sX-LDA run on HfZrSnO6 (I4mm) finished: calculated E_g^dir = 3.223 eV
HSE06 run on RhSnTe (P21/c, monoclinic), (010)-plane biaxial strain: +1.5% finished: calculated E_g^dir = 0.710 eV, strain-induced change in total energy = 6.145 meV per atom, avg. in-plane stress (+ = tension) = 3.015 GPa